DFT results

Formula & Space group & System & Functional & Energy relative to the unstrained cell [meV/atom] & Mean in-plane stress, positive in tension [GPa] \\
\hline
orthorhombic calcium orthostannate & Pbam, no. 55 & +3% biaxial strain in the (010) plane, other dimensions held & PET-MAD-S 1.6 (machine-learned potential) & 20.54 & 7.804 \\
Sn5STe4 & Imm2 & +3% biaxial strain in the (100) plane & r²SCAN & 10.48 & 1.614 \\